Computed values

crystal  space group  functional  bulk modulus [GPa]
Zr5S8  R-3m  r²SCAN  75
Sr4HfO6  R-3c  r²SCAN  97
ScTiBe10  P6/mmm  r²SCAN  120
NaNi3O6  C2/m  r2SCAN+U  72
CdGa2GeAs4  I-42m  r²SCAN  66
FeCrO3  R32  r2SCAN+U  225
CaCuAl4As2  R-3m  r²SCAN  68
Pt2Ag2Be  P6_3/mmc  r²SCAN  162